- chalcopyrite CuGaS₂, -3% uniaxial strain along [110], other dimensions held: HSE average nearest-neighbor distance 2.275 Å, shortest S–X distance (X in the first shell) 2.269 Å, distance from sulfur to the furthest atom in its first coordination sphere 2.300 Å
- Pb3 Pt4 Y2 Zn1 (P4̄m2): SevenNet-0 (machine-learned potential) (remark: without LO-TO splitting) highest phonon wavenumber at q = 0 (without LO–TO splitting) 172 1/cm
- C46H26Br6N8O12 (P-1), at 1.5 GPa: HSE06+D3(BJ) calculated smallest direct gap 2.275 eV
- Bi1 Cs1 K1 La1 S4 (P2/m), on the lattice of CsKLaBiSe4: GGA-PBEsol calculated smallest direct gap 1.952 eV
- Bi1 Ca3 Na3 Sb2 (P6̄2m): rVV10+U+SOC hole effective mass mh* harmonically averaged over directions 0.165 mₑ
- CoPt6Fe5 (Cmmm), at 2.5 GPa: GGA-PBEsol a-axis lattice constant 3.779 Å, cell length b 11.34 Å, lattice parameter c 7.392 Å, calculated density 15.81 g/cm3, average nearest-neighbor distance 2.629 Å, shortest Co–X distance (X in the first shell) 2.631 Å
- Ni2 Pd1 Pt2 Ru1 (P4/mmm), +2% biaxial strain in the (001) plane: GGA-PBEsol atomic volume 13.3 Å³ per atom
- Br2 Cl4 Rb2 Te1 (I4/mmm), +1.6% uniaxial strain along [110], other dimensions held: HSE calculated smallest direct gap 3.342 eV, hole effective mass mh* harmonically averaged over directions 1.412 mₑ
- Ag1 Hg1 K1 S2 (C2/m), -3% biaxial strain in the (010) plane: HLE16 calculated electronic band gap 1.46 eV
- Bi-IV: GGA-PBEsol density of states within about 0.2 eV of the Fermi energy 0.553 states/eV per atom
- Ge5 S2 Se1 Te2 (C2/m): r²SCAN average Ge-site bond length (6 nearest neighbors) 2.846 Å
- Co1 Fe7 (Pmmm): r²SCAN atomic volume 11.6 Å³ per atom
- Ag12CuIn3 (P4/mmm): PET-OMAD-S (machine-learned potential) formation energy from the elements -0.02 eV/atom
- Au1 S2 Sc1 (R3̄m): GGA-PBEsol min. optical phonon freq. at Γ (imag. as negative) -46.21 1/cm
- 1T-NbSe2 (P-3m1), -2.4% uniaxial strain along [11-20]: r2SCAN+D3(BJ) density of states within about 0.2 eV of the Fermi energy 0.548 states/eV per atom, mean Fermi velocity ⟨vF⟩ 4.894 10⁵ m/s, elastic strain energy 4.843 meV per atom, σ (uniaxial, tension positive) -3.114 GPa
- Ca1 Ir2 Pb7 (I4/mmm), on the lattice of CaIr2In7: r²SCAN bulk modulus 129 GPa
- Co6 Ir3 Mo1 Nb2 (Pmmm), +1.2% biaxial strain in the (001) plane: PET-OMat-S (machine-learned potential) elastic strain energy 4.226 meV per atom, average in-plane stress (σxx + σyy)/2 (tensile > 0) 4.261 GPa
- Co1 Ga1 La1 Si1 (Cmcm): r²SCAN density of states within about 0.2 eV of the Fermi energy 0.801 states/eV per atom
- Ge2 Lu1 O7 Sc1 (C2): r²SCAN Debye temperature (elastic) 437.7 K
- Fe1 Mo1 V1 (P4/nmm), on the lattice of VCrFe: GGA-PBEsol average nearest-neighbor distance 2.424 Å, average Mo-site bond length (8 nearest neighbors) 2.550 Å
- Al4 Ga1 P5 (I4̄m2), on the lattice of GaAl4As5: HSE (remark: doubtful: the result may have an error that comes from the set-up or the analysis) bulk modulus 61 GPa
- Mg1 S6 Zn5 (C222), -3% uniaxial strain along [001]: r²SCAN distance from magnesium to the furthest atom in its first coordination sphere 2.416 Å, average Poisson strain 1.181 %
- Cd2 Sb1 Zr1 (I4̄m2): PET-OMAD-S (machine-learned potential) (remark: without LO-TO splitting) highest phonon wavenumber at q = 0 (without LO–TO splitting) 170 1/cm
- Ga1 In4 Ti5 (P4/mmm), +3% uniaxial strain along [110]: PET-OMat-S (machine-learned potential) elastic strain energy 4.981 meV per atom, σ (uniaxial, tension positive) 2.908 GPa
- As3 Nb12 P1 (Fm3̄): r²SCAN (remark: doubtful: the average over energy may be far from the value at the Fermi level itself, and can even change the other way) density of states within about 0.4 eV of the Fermi energy 0.611 states/eV per atom
- S2 Y1 (C2/m): r²SCAN bulk modulus 76 GPa
- CoPtAgCu (Pmm2): r2SCAN+rVV10 formation energy from the elements 0.11 eV/atom
- C5H8F4N2O (C2/c), at 1.5 GPa: PET-OMat-S+D3(BJ) (machine-learned potential) min. optical phonon freq. at Γ (imag. as negative) 50.48 1/cm
- Ca2 In3 Mn1 S8 (R3̄m): PBEsol+DMFT largest local d moment surviving at long times in the paramagnet 4.106 μ_B, largest instantaneous d-shell moment m_inst 4.210 μ_B
- Ge3H12AlN (R3m): r2SCAN+rVV10 formation energy from the elements 0.06 eV/atom
- D019 MoCo₃, -2% uniaxial strain along [1-100]: GGA-PBEsol average Poisson strain 0.554 %
- Al4 Co1 Cu2 (C2/m), +3% biaxial strain in the (001) plane: HSE atomic volume 13.6 Å³ per atom